1. AgSbF₆ in Fm-3m, no. 225: DFT (PBE) formation energy from the elements -2.01 eV/atom
2. Ne2Tl2Ca7O8 in P-3m1: r2SCAN+rVV10 net magnetic moment μ 0.00 μ_B/atom
3. YNbO₄ in P2/c, no. 13, gap: HSE06, wavelength: 589, thickness: 500: an independent-particle absorption spectrum (r2SCAN, shifted to HSE06's gap) Abbe number (νd) 36.0
4. Pb₂ZnF₆ in P2₁/c, no. 14: HSE06 hybrid DFT calculated VBM–CBM gap 5.89 eV